Calculated properties

Compound  Case  Functional  Remark  Result
Ru(acac)2(CO)2 adsorbed on Ru(10-15) precovered with 5.9 Si per nm²  1.69 nm² cell, acac: acetylacetonate  rev-vdW-DF2  -  longest intra-adsorbate C-O bond length 1.35 Å; longest intra-adsorbate Ru-C bond length 2.21 Å
IrCl(CO)3 adsorbed on Si-terminated IrSi(011) (axes b < a < c) precovered with 3.8 N(CH3)2 per nm²  supercell area of 1.57 nm²  rev-vdW-DF2  it may split as it lands  longest intra-adsorbate C-O bond length 1.30 Å; iridium–chlorine bond length in the adsorbate 2.63 Å